First-principles data

Crystal; Space group; measured; Method; Remark; E_f [eV/atom]
InAg3O2; Pmma, #51; -; TPSS; doubtful: it includes the strain energy of another functional's geometry; -0.12
MoPt; P-6m2, #187; -; SevenNet-l3i5 (machine-learned potential); -; -0.18
PtPdNi2Si4; Pm, #6; -; PET-OMat-S (machine-learned potential); -; -0.52
Ta3Ge; Pm-3m, #221; -; PET-OMat-S (machine-learned potential); -; -0.06
TiVSi4; F222, #22; -; PET-MAD-S 1.6 (machine-learned potential); -; -0.48
MgGeSi2As4; I-4; -; PET-OMat-S (machine-learned potential); -; -0.05
LaLuAl2O6; P4/mmm, #123; -; r2SCAN+D3(BJ)-ATM; -; -3.55
Sr2TiCrO6; P4/mmm, #123; -; r2SCAN meta-GGA; doubtful: it includes the strain energy of another functional's geometry; -3.06
W3MoC4; Amm2, #38; -; RPBE; -; -0.19
ZnWO4; I41/a; ZnWO4 (P2/c): formation enthalpy -1235 kJ/mol (298 K); rVV10; -; -2.01
InN; P-6m2, #187; InN (wurtzite, P63mc): formation enthalpy -4.6 kcal/mol (298 K); rev-vdW-DF2; -; 0.52
Sb4TeSe; P-3m1, #164; -; DFT (PBE); doubtful: it includes the strain energy of another functional's geometry; -0.05
Rb6NiGe2O8; P-1, #2; -; PBE+U; -; -1.89
PbLa2TiO6; R-3; -; r2SCAN meta-GGA; -; -3.10
HfSnGe2O8; I-4, #82; -; MACE-MPA-0+D3(BJ) (machine-learned potential); -; -2.33
ScInN2; P3m1, #156; -; PET-MAD-S 1.6 (machine-learned potential); -; -1.02
SrTiPt2Ga2; Imm2, #44; -; DFT (PBEsol); -; -0.65
Zr2AgNi; P4/mmm, #123; -; PET-OMat-S (machine-learned potential); -; -0.19
RuIrCo2; C2/m, #12; -; DFT (PBE); -; 0.10
In3Al5N8; Pm, #6; -; SevenNet-0 (machine-learned potential); -; -0.79
Al3N2As; P3m1, #156; -; DFT (PBE); -; -0.67
SnSrHfTiO6; F-43m, #216; -; MACE-MPA-0 (machine-learned potential); -; -2.94
SnGeSi4As8; Pm, #6; -; PET-OMAD-S (machine-learned potential); -; 0.18
TaNbC2; Pmmn, #59; -; WC; doubtful: it includes the strain energy of another functional's geometry; -0.66
InBN2; Cm, #8; -; DFT-LDA; doubtful: it includes the strain energy of another functional's geometry; -0.42
MgLi2Sn; Fm-3m; -; DFT (PBE); -; -0.33
NiAgIn2; C2/m, #12; -; DFT (PBE); doubtful: it includes the strain energy of another functional's geometry; -0.03
HfSe2; P42/nmc, #137; -; DFT (PBE); -; -1.02
HgZnTe2; P3m1; -; DFT-LDA; -; -0.26
WTeO6; P4mm, #99; -; DFT (PBE); -; -1.43
CdZn3O4; Cm, #8; -; DFT (PBE); -; -1.30
Ti2CS2; I4/mmm, #139; -; r2SCAN+rVV10; -; -0.96